Calculated properties

Task: estimate the DFT-PBE result for a P_Te center (10-fold site) in K5Te3 [P-1] (1/12 substitution) (remark: doubtful: the moment doesn't fit the electron count, so bands are partly filled on this k-mesh).
Answer: computed gap between filled and empty levels 0.000 eV

Task: estimate the DFT-r2SCAN result for a neutral Sb_Ga center (site 2 of 2) in Ga3InAl2Sb6 [Cm] (36-atom supercell).
Answer: computed gap between filled and empty levels 0.000 eV

Q: What does DFT-PBE give for a P_O center (site 2 of 4) in ordered Hf0.25Zr0.25Ti0.5O2 [Cmm2] (3.12% P substitution)?
A: The computed gap between filled and empty levels is 0.658 eV.

Q: What does GFN1-xTB (tight binding) give for a neutral Vac_Si center (site 6 of 7) in SnSi11 [R3] (48-atom supercell)?
A: The computed gap between filled and empty levels is 0.000 eV.

Q: What does DFT-PBEsol give for a neutral Vac_In center (next to 3 As and 1 P) in GaIn2P2As [P3m1] (24-atom supercell)?
A: The computed gap between filled and empty levels is 0.000 eV.

Task: estimate the DFT-PBEsol result for Se substituting for As (site 5 of 8) in InGa7As8 [P1] (1 in 16).
Answer: computed gap between filled and empty levels 0.000 eV

Task: estimate the DFT-PBE result for P substituting for C (site 6 of 6) in SnSi5C6 [P3m1] (1 in 24).
Answer: computed gap between filled and empty levels 0.000 eV

Q: What does GFN1-xTB (tight binding) give for a Bi_Sn center in SnGe9Si2 [P3m1] (1/4 substitution)?
A: The computed gap between filled and empty levels is 0.000 eV.

Q: What does HSE06@PBE give for potassium tetraselenoantimonate [R3c]?
A: The computed gap between filled and empty levels is 2.342 eV.

Task: estimate the DFT-PBE result for Br substituting for S (site 1 of 3) in In2S2Se [C2] (12.5% Br).
Answer: computed gap between filled and empty levels 0.000 eV

Q: What does DFT (LDA) give for a neutral C vacancy (next to 3 Si and 1 Ti) in TiSiC2 [P63mc] (32-atom cell) (remark: doubtful: the moment doesn't fit the electron count, so bands are partly filled on this k-mesh)?
A: The computed gap between filled and empty levels is 0.000 eV.

Q: What does rev-vdW-DF2 give for ZrSnS4 [P2/m]?
A: The computed gap between filled and empty levels is 0.000 eV.

Task: estimate the rev-vdW-DF2 result for a neutral C_i center in nickel phosphorus trisulfide [C2/m] (30-atom supercell).
Answer: computed gap between filled and empty levels 0.000 eV

Task: estimate the DFT (LDA) result for a P_Si center (site 4 of 6) in ordered Ge0.25Si0.75 [Cm] (16.7% P substitution).
Answer: computed gap between filled and empty levels 0.000 eV

Q: What does DFT (LDA) give for a neutral As vacancy (site 3 of 6) in In5AlAs6 [P3m1] (36-atom cell)?
A: The computed gap between filled and empty levels is 0.000 eV.

Q: What does GFN1-xTB (tight binding) give for a Cl_Se center (site 1 of 4) in ordered W0.5Mo0.5SSe [P3m1] (25% Cl substitution)?
A: The computed gap between filled and empty levels is 0.000 eV.

Task: estimate the DFT-PBEsol result for a Si_N center (site 2 of 4) in GaSc4YN6 [P2/m] (1/12 substitution).
Answer: computed gap between filled and empty levels 0.000 eV

Task: estimate the PBE+D3(BJ) result for an In_Zn center in CZTS [I-42m] (1/4 substitution).
Answer: computed gap between filled and empty levels 0.000 eV

Task: estimate the DFT-r2SCAN result for a S_P center (site 1 of 2) in ordered AlP0.5As0.25Sb0.25 [R3m] (1/8 substitution).
Answer: computed gap between filled and empty levels 0.000 eV

Task: estimate the DFT-PBE result for an In_Ge center (site 2 of 2) in germanium [P4_32_12] (1/24 substitution).
Answer: computed gap between filled and empty levels 0.000 eV and computed widest gap near the Fermi level 0.241 eV

Task: estimate the revPBE+D3(BJ) result for a neutral Ge-on-Sn antisite in SnSiGe2 [I-42d] (under -3% of biaxial strain in the (001) plane, 32-atom cell).
Answer: computed gap between filled and empty levels 0.155 eV

Task: estimate the DFT-PBE result for a neutral Hg_Cd center in ordered Cd0.5Hg0.5Se [P3m1] (36-atom supercell).
Answer: computed gap between filled and empty levels 0.000 eV

Task: estimate the DFT-HSE06 result for vacancy-ordered double perovskite Rb2SnBr6 [Fm-3m].
Answer: computed gap between filled and empty levels 2.376 eV

Task: estimate the DFT-PBEsol result for ordered In0.6Ga0.4As [Cm].
Answer: computed gap between filled and empty levels 0.000 eV